DFT results

## MgPd2Cu, (110) film, about 11 Å thick, with Au for the outermost Cu
vdW-DF results
electron work function: 4.32 eV

## tungsten dinitride(11-20) (P6_422), 9.7 Å film
DFT-PBEsol results
electron work function: 5.27 eV